Calculated properties

reaction Mo(CH2CHCH2)Cp(CO)2* + O* → Mo(CH2CHCH)Cp(CO)2* + OH* on Mo(110) precovered with 4.6 O per nm², 1.75 nm² cell; rev-vdW-DF2 (remark: this method missed its lab check on clean surfaces' barriers; the clean surface's cell may differ in width; it binds differently on the clean surface); energy of the transition state less that on the clean surface, both relative to the gas 0.45 eV
loss of one F atom from adsorbed RhF$_{6}$ to the Rh(111) surface, leaving RhF$_{5}$* and F*, at a fluorine precoverage of 9.9 atoms per nm², 1.01 nm² cell; r²SCAN+rVV10//rev-vdW-DF2 (remark: the same calculation in rev-vdW-DF2 missed its lab check on clean surfaces' barriers; the energy of spin polarization is rev-vdW-DF2's; the slab's lower magnetic state isn't used; may be off by tenths of an eV, from the treatment of spin; it binds differently on the clean surface); energy of the transition state less that on the clean surface, both relative to the gas 2.73 eV
reaction RuCp2* → Ru(Cp)* + (Cp)* on Ru(10-15) precovered with 11.8 H per nm², 1.69 nm² cell; optB88-vdW//rev-vdW-DF2 (remark: the same calculation in rev-vdW-DF2 missed its lab check on clean surfaces' barriers; it binds differently on the clean surface); energy of the transition state less that on the clean surface, both relative to the gas 1.18 eV
reaction IrCp(CO)2* + O* → Ir(cyclo[CCHCHCHCH])(CO)2* + OH* on Ir(111) precovered with 5.0 O per nm², 1.61 nm² cell; optB88-vdW//rev-vdW-DF2 (remark: the same calculation in rev-vdW-DF2 missed its lab check on clean surfaces' barriers; the clean surface's cell may differ in width); energy of the transition state less that on the clean surface, both relative to the gas 0.83 eV